Calculated properties

We ran DFT-r2SCAN on MnSc$_{4}$ in C2/m and found that its bulk modulus K is 57 GPa.
When Y9C in P63/mcm is calculated with DFT-r2SCAN, the magnetic moment is 0.0 μ_B/atom.
When BeMo2CN2 in R3m is calculated with DFT-HSE06, the calculated energy gap is 0.0 eV.
When ScNi₂ErO₅ in P-1, #2 is calculated with DFT-HSE06 (remark: 4f levels left out), the calculated minimum direct band gap is 4.81 eV.
When U$_{2}$ZnO$_{6}$ in P321 is calculated with DFT-r2SCAN, the magnetic moment is 0.0 μ_B/atom.
When Mn$_{8}$Nb$_{3}$Zr in P$\bar{4}$m2 is calculated with DFT-r2SCAN, the bulk modulus K is 98 GPa.
We ran DFT-r2SCAN on AgNaF$_{2}$ in R$\bar{3}$m and found that its heat of formation is -2.0 eV atom⁻¹.
We ran r²SCAN+U on VMnLiF$_{7}$ in Cc and found that its maximum local magnetic moment is 4.17 Bohr magnetons, its saturation magnetic polarisation J$_{s}$ is 0.00 T and its energy of the lowest non-ferromagnetic order relative to the ferromagnetic state is -2 meV per magnetic atom.
When Nb$_{2}$ZrN$_{4}$ in Pbcn (treated as non-magnetic) is calculated with DFT-r2SCAN, the mass density is 6.45 g/cm³, the atomisation energy per atom is 6.68 eV atom⁻¹ and the total density of states (TDOS) at E$_{F}$ is 0.582 per eV per atom.
We ran DFT-r2SCAN on TiGa$_{2}$ZnO$_{6}$ in P2$_{1}$/c and found that its mean atomic volume is 11 Å^3/atom.
When thulium(III) sulfide in P6$_{3}$/mcm is calculated with r²SCANh (remark: 4f levels left out), the calculated minimum direct band gap is 2.55 eV.
We ran PET-MAD, harmonic, on a structure that the potential relaxed and DFT didn't on Au4MoO4 in P21/c and found that its lowest zone-center optical phonon frequency (MLIP, imaginary shown as negative) is 13 cm^-1, its highest Γ-point phonon frequency without LO-TO splitting (machine-learning potential) is 872 cm^-1, its lowest phonon frequency at cell-doubling wavevectors from a machine-learning potential (negative if imaginary) is 6 cm^-1, its frequency of the most unstable phonon mode with a machine-learned interatomic potential (negative, or 0 if all modes are stable) is 0 cm^-1, its upper limit of the phonon spectrum predicted by an ML potential is 872 cm^-1 and its average vibrational frequency calculated with a machine-learned force field is 265 cm^-1.
We ran DFT-r2SCAN on the (01-13) surface of Co2Fe4O9 in P-3c1 and found that its γ$_{surf}$ is 1.4 J m-2.
When AlMnHf$_{4}$B$_{4}$ in P$\bar{6}$m2 is calculated with DFT-r2SCAN, the heat of formation is -0.7 eV atom⁻¹.
When Ge$_{2}$Sb$_{4}$Te$_{3}$ in P$\bar{3}$m1 is calculated with r²SCAN+D4, the mean atomic volume is 31 Å^3/atom.
When Au$_{5}$SbS$_{4}$ in Cmc2$_{1}$ is calculated with r²SCAN+rVV10, the calculated energy gap is 0.0 eV.